Computed values

Ga(iPr)3 adsorbed on bare Cu(111), coverage 0.67 per nm², intact by r²SCAN+rVV10 (remark: this method missed its lab check; at best metastable, as a reacted form is lower in r2SCAN+rVV10) => adsorption energy (negative if bound) -1.35 eV
a-In–Ga–Zn–O with cation ratio In:Ga:Zn = 1:3:2, Zn atom (bonded to 4 O; 3.52 Å from the defect) at an O vacancy holding two H (charge 0; as two H on metals; the missing O was bonded to 2 In and 1 Ga; nearest metals In at 1.8 Å, Ga at 1.8 Å, In at 2.3 Å, Ga at 3.1 Å and Ga at 3.2 Å) by r2SCAN (remark: such values missed their lab check; a learned potential made the glass) => quadrupole coupling C_Q of ⁶⁷Zn 15.7 MHz, field-gradient asymmetry η 0.84
InGaZnO4 (amorphous, quench rate = 3 K/ps), O atom (of a hydroxyl; neighbours Ga at 1.90 Å (which has 4 O), Ga at 2.03 Å (5 O); H at 0.978 Å; 0.98 Å from the defect) at interstitial H (charge +1; as a hydroxyl; nearest metals Ga at 2.3 Å, Ga at 2.4 Å, In at 2.6 Å, Ga at 3.0 Å and Ga at 3.0 Å), 1 eV broadening, energy scale calibrated to ZnO's measured peak by LAK with a full core hole on r²SCAN geometries (remark: not checked against measurements; a learned potential made the glass) => peak cross-section of the O K-edge absorption (1st of 2 peaks) 0.85 Mb, peak cross-section of the O K-edge absorption (2nd of 2 peaks) 1.28 Mb
the reaction Ru(CH3)Cl3* → RuCl3* + CH3* on Ru(0001) by RPBE//rev-vdW-DF2 (remark: further bonds break past the saddle) => activation barrier from the adsorbed reactant 0.55 eV
the reaction CC(O)CHC(C)O* → CC(O)CHCO* + C* on Mo(111) by harmonic transition-state theory on rev-vdW-DF2 (remark: this method missed its lab check on barriers) => log10 of the forward rate constant in s⁻¹ (200 °C) 4.2, log10 of the forward rate constant in s⁻¹ (300 °C) 5.8, log10 of the forward rate constant in s⁻¹ (400 °C) 7.0, log10 of the backward rate constant in s⁻¹ (300 °C, per site at unit coverages) 3.8
gas-phase dissociative ionization e⁻ + Rh(MeCp)(C2H4)2 → Rh(C2H4)2⁺ + MeCp + 2 e⁻ by ωB97M-V//ωB97X-D3(BJ) (remark: not checked against measurements; a ground state's spin is unsure) => thermochemical threshold energy at 0 K 10.27 eV
bare WC(0001), ending in W, MoCl5 adsorbed on a full inhibitor layer of aniline (bound by aniline → C6H6N* + ½ H2; 3.4 per nm²), less one molecule per cell,, 0.88 nm² cell by optB88-vdW//r²SCAN+rVV10 (remark: not checked against measurements) => molecular adsorption energy (negative if bound) -3.60 eV
bare TiN(100) versus amorphous SiO2 with 4.1 OH per nm², initial uptake of RuO4 after the inhibitor HCOOH (100 Pa; a full layer wherever it stays), precursor at 10 Pa by transition-state theory on r²SCAN+rVV10 (no better than guessing on published processes) (remark: this method missed its lab check on sticking probabilities; first steps on ideal surfaces, not a film's selectivity; one patch of a glass that a learned potential made; the slab has a lower form; this approach missed its lab check on selectivity; uptake on SiO2 is rough) => log10 of the uptake rate on TiN(100) over that on SiO2 (150 °C) 5.3, log10 of the uptake rate on TiN(100) over that on SiO2 (250 °C) 5.0, log10 of the uptake rate on TiN(100) over that on SiO2 (350 °C) 4.4